Calculated properties

* Y2Ni4CuP3 (P-4m2), neutral Cu vacancy, 40-atom cell: r2SCAN+rVV10 mean density of states in a window of roughly ±0.4 eV centred on EF 0.493 states/eV per atom
* tetragonal Ir3Ti5 (P4/mmm): DFT-r2SCAN mean density of states in a window of roughly ±0.4 eV centred on EF 0.683 states/eV per atom
* monoclinic Mo3STe7Ti (Pm): DFT (LDA) mean density of states in a window of roughly ±0.4 eV centred on EF 0.477 states/eV per atom
* orthorhombic CuO4RhZn (Imma): DFT-r2SCAN mean density of states in a window of roughly ±0.4 eV centred on EF 0.595 states/eV per atom
* CuCr2S4 (Fd-3m): DFT-PBEsol mean density of states in a window of roughly ±0.4 eV centred on EF 0.427 states/eV per atom, spin polarization around the Fermi energy 80.36 %, largest single-site spin moment (m_max) 2.628 μ_B
* MoSi2-type AlAu2 (I4/mmm), Ga_Al center, 1 of 16 replaced: DFT-r2SCAN mean density of states in a window of roughly ±0.4 eV centred on EF 0.231 states/eV per atom
* tetragonal PdSbSr (I41md), V_Sb^0 center, cell size N_atoms = 30: DFT (LDA) mean density of states in a window of roughly ±0.4 eV centred on EF 0.472 states/eV per atom
* CaNi3Al2 (P6/mmm), neutral Ni vacancy, 36-atom cell: DFT (LDA) mean density of states in a window of roughly ±0.4 eV centred on EF 0.473 states/eV per atom
* pyrite IrS2: revTPSS mean density of states in a window of roughly ±0.4 eV centred on EF 0.667 states/eV per atom
* Li2ReO3 (R-3c), V substituting for Re, 1 in 8: r2SCAN+rVV10 mean density of states in a window of roughly ±0.4 eV centred on EF 0.180 states/eV per atom, spin polarization around the Fermi energy 72.56 %, total spin magnetic moment of the cell 21.98 μ_B, largest single-site spin moment (m_max) 1.745 μ_B
* orthorhombic Cu14SnZn (Amm2), V_Cu^0 center (site 1 of 7), cell size N_atoms = 48: DFT (LDA) mean density of states in a window of roughly ±0.4 eV centred on EF 0.292 states/eV per atom
* orthorhombic AlMo5PtRu (Pmm2), H_i^0 center, cell size N_atoms = 32: v2-sregTM mean density of states in a window of roughly ±0.4 eV centred on EF 0.609 states/eV per atom
* TiCu6Al6 (C2/m), Zn substituting for Al (site 2 of 3), 1 in 12: r2SCAN+rVV10+SOC mean density of states in a window of roughly ±0.4 eV centred on EF 0.320 states/eV per atom
* orthorhombic La5Ru2Zn (Fmmm), N_i^0 center, cell size N_atoms = 32: DFT-PBEsol (remark: doubtful: it relaxed to a cell whose proportions differ from the given one's by over 8%) mean density of states in a window of roughly ±0.4 eV centred on EF 0.884 states/eV per atom
* tetragonal Cu3Ti5 (P4/mmm), V_Cu^0 center (site 1 of 2), cell size N_atoms = 32: MS-B86bl mean density of states in a window of roughly ±0.4 eV centred on EF 0.933 states/eV per atom
* tetragonal HfN3Ti2 (P4/nmm), Ti_Hf^0 center, cell size N_atoms = 48: HSE12 mean density of states in a window of roughly ±0.4 eV centred on EF 0.295 states/eV per atom
* rhombohedral C5Si2Ti2W (R3m), N_C center (site 3 of 5), 1 of 20 replaced: r2SCAN+SOC mean density of states in a window of roughly ±0.4 eV centred on EF 0.279 states/eV per atom
* rhombohedral Cr3N2 (R-3c), V_Cr^0 center, cell size N_atoms = 40: DFT-r2SCAN (remark: doubtful: the cells may be in different spin or electronic states, so their differences needn't come from the stated change) mean density of states in a window of roughly ±0.4 eV centred on EF 0.564 states/eV per atom
* tetragonal Rh2YZn4 (P42/mnm): DFT-r2SCAN mean density of states in a window of roughly ±0.4 eV centred on EF 0.413 states/eV per atom
* Ta4VGe3 (C2/c), neutral Ge vacancy (next to 2 Ge and 8 Ta), 32-atom cell: DFT-r2SCAN mean density of states in a window of roughly ±0.4 eV centred on EF 0.530 states/eV per atom
* YFeIn5 (Pmmm), Zr substituting for Y, 1 in 4: DFT-r2SCAN mean density of states in a window of roughly ±0.4 eV centred on EF 0.385 states/eV per atom, total spin magnetic moment of the cell 0.001 μ_B, largest single-site spin moment (m_max) 2.580 μ_B
* orthorhombic Fe2Ni (Pnma): BLYP mean density of states in a window of roughly ±0.4 eV centred on EF 0.946 states/eV per atom, spin polarization around the Fermi energy -47.65 %, largest single-site spin moment (m_max) 2.630 μ_B
* cubic O2U, V_U^0 center, cell size N_atoms = 24: DFT-r2SCAN (remark: doubtful) mean density of states in a window of roughly ±0.4 eV centred on EF 0.470 states/eV per atom, spin polarization around the Fermi energy 99.58 %
* orthorhombic C2N3Nb4V (Amm2), Vac_V^0 center, cell size N_atoms = 50: DFT-HSE06 mean density of states in a window of roughly ±0.4 eV centred on EF 0.346 states/eV per atom